Compound & System & Method & Proportion of Co 3d character in the extra electron's orbital in the optimised anion structure [%] & Proportion of C 2p character in the extra electron's orbital in the optimised anion structure [%] & Excess-electron orbital RMS radius (optimised anion) [Å] \\
\hline
gaseous CoCp(vtms) & name: (cyclopentadienyl)(vinyltrimethylsilane)cobalt & ωB97M-V//ωB97X-D3(BJ) & 91 & 6 & 1.0 \\